First-principles data

| Crystal | Symmetry | System | Functional | Remark | Result |
|---|---|---|---|---|---|
| B20 iron monosilicide | - | +3% biaxial strain in the (001) plane | r2SCAN | - | lowest zone-center optical phonon frequency (negative if imaginary) 211.7 cm⁻¹ |
| Al1 Ir1 Ti1 Zn1 | F4̄3m | - | PET-OMat-S (machine-learned potential) | without LO-TO splitting | top zone-centre optical mode 283 cm⁻¹ |
| TlSbF₆ (thallium(I) hexafluoroantimonate) | R3̄m | +3% shear strain between [1-100] and [11-20] | HSE06+BSE | - | EB of the lowest-lying direct exciton 2.066 eV; lowest optically allowed excitonic transition energy 4.175 eV; index of refraction at 589 nm (excitons included) 1.745 |
| As2 La6 S1 Se3 | C2 | - | r2SCAN | - | V/N 28.4 Å³/atom |